First-principles data

According to PBE+D3, BaClI (#216) has a lowest optical phonon at the zone centre (negative if imaginary) of 82.12 cm⁻¹.